Computed values

Task: estimate the r²SCAN result for HfO₄Ti (P2/c).
Answer: shear modulus 67.6 GPa and Young's modulus 179 GPa

Task: estimate the r2SCAN+rVV10 result for Cu₂S₂SeSn(001) (Cmc2₁).
Answer: surface energy 0.46 J/m²